Computed values

Crystal  Symmetry  System  Method  Remark  Result
TaNi2Te3  -  Mn substituting for Ni (9-fold site) in a sheet, 1 in 12  DFT (PBEsol)  doubtful: the result may have an error that comes from the set-up or the analysis  workfunction 4.52 eV
ordered Cu2Te0.5Se2.5  No. 59  Sb-on-Se substitution (next to 4 Cu), 1-in-20 replacement  DFT (r2SCAN)  -  lattice parameter a 7.677 angstrom; b-axis lattice constant 8.335 angstrom; length of lattice vector c 6.614 angstrom; ⟨d_NN⟩ (dopant site, 4-fold coordination) 2.567 angstrom; change in cell volume per atom 0.937 %
Pd3As  No. 1  -  r2SCAN-L  -  DOS near E_F (about ±0.4 eV) 0.439 states/eV per atom
Fe2CoB2  No. 127  -  DFT (r2SCAN)  -  DOS near E_F (about ±0.2 eV) 0.484 states/eV per atom; spin polarisation in the vicinity of the Fermi level -45.51 %; highest spin moment of any atom 2.426 μB
Nb5W4Al  No. 123  (101) face, 6.4 Å thick film  hybrid DFT (HSE06)  -  workfunction 3.81 eV
Mg4IrPdIn2  No. 187  neutral Mg vacancy (next to 3 In, 1 Ir, 4 Mg and 3 Pd), relative to the pure elements, supercell of 32 atoms  SG4  doubtful: it includes the strain energy of another functional's geometry  formation enthalpy 0.96 eV
Ca2Ta2O7 (calcium pyrotantalate)  No. 12  (110) face, 10.9 Å thick film  DFT (PBEsol)  -  ionisation energy 6.59 eV
Nb5In  P4/mmm  neutral Nb vacancy (next to 14 Nb), 24-atom cell, In-rich  DFT (r2SCAN)  -  formation enthalpy 4.02 eV
NbW2S5Te  Cm  sheet, 2 layers  r2SCAN+D3(BJ)  doubtful  workfunction 5.35 eV
SnGe2Si13  P-42m  neutral O interstitial, 32-atom cell  hybrid DFT (HSE06)  -  calculated largest energy gap near the Fermi level 0.988 eV; calculated energy gap between occupied and unoccupied states 0.988 eV
UAsTe  No. 129  Se-on-Te substitution, 1-in-8 replacement  LDA+SOC  -  DOS near E_F (about ±0.4 eV) 1.922 states/eV per atom; cell spin magnetic moment 12.95 μB; highest spin moment of any atom 1.580 μB; largest absolute orbital contribution to an atom's magnetic moment 2.687 μB
MgSnSb2  I-42d  (110) surface, 6.9 Å film  DFT (r2SCAN)  -  surface energy σ 0.53 J/m2
VPd  No. 129  (001) face, 5.9 Å thick film  BEEF-vdW  -  workfunction 5.02 eV
HfTi2B4  No. 71  Zr-on-Ti substitution, 1-in-10 replacement  r2SCAN+SOC  -  DOS near E_F (about ±0.4 eV) 0.345 states/eV per atom
ordered Ba0.5Sr0.5AgP  No. 164  Ge-on-P substitution, 1-in-8 replacement  hybrid DFT (HSE06)  -  calculated largest energy gap near the Fermi level 0.327 eV; calculated energy gap between occupied and unoccupied states 0.000 eV
Be3CdZn3S7  R3m  neutral Be vacancy (site 1 of 3), 42-atom cell  TM  doubtful: the moment doesn't fit the electron count, so bands are partly filled on this k-mesh  cell spin magnetic moment 1.743 μB; highest spin moment of any atom 0.228 μB